Computed values

compound & symmetry & functional & remark & result \\
\hline
Ti3Se & R-3c & DFT-LDA & - & E$_{form}$ -0.29 eV/atom \\
MgBeGeTe$_{4}$ & I$\bar{4}$, no. 82 & PET-MAD-S 1.6 (machine-learned potential) & - & E$_{form}$ -0.43 eV/atom \\
CuMo$_{3}$ & P2/m, no. 10 & hybrid DFT (HSE06) & - & lowest zone-center optical phonon frequency (negative if imaginary) 81.59 1/cm \\
ZnLiAs & P6$_{3}$/mmc, no. 194 & DFT (PBEsol) & - & single-crystal elastic constant C13 17.76 GPa; single-crystal elastic constant C33 32.13 GPa; single-crystal elastic constant C44 14.36 GPa; VRH Poisson's ratio 0.284; longitudinal sound velocity v$_{l}$ (polycrystalline) 4.043 km/s; transverse elastic wave velocity in the polycrystal 2.221 km/s \\
Al$_{3}$AuMg$_{3}$Si$_{2}$ & P$\bar{6}$2m, no. 189 & PET-OMat-S (machine-learned potential) & - & E$_{form}$ -0.24 eV/atom \\
SnIn$_{2}$MgN$_{4}$ & I$\bar{4}$2m, no. 121 & DFT (r2SCAN) & - & average volume per atom 14.8 Å³ per atom \\
InCuNi$_{2}$ & I$\bar{4}$m2, no. 119 & DFT (PBEsol) & - & directionally averaged resistivity–mean free path product 8.607 10⁻¹⁶ Ω m²; ab-plane ρ × λ 10.11 10⁻¹⁶ Ω m²; c-axis resistivity–mean free path product 6.632 10⁻¹⁶ Ω m²; VRH Poisson's ratio 0.361; longitudinal sound velocity v$_{l}$ (polycrystalline) 4.908 km/s; transverse elastic wave velocity in the polycrystal 2.288 km/s \\
Nb$_{2}$Ba$_{2}$Se$_{2}$OF$_{2}$ & I4/mmm, no. 139 & GAM & doubtful & density of electronic states g(E) within roughly 0.2 eV on either side of the Fermi level 0.509 states/eV per atom \\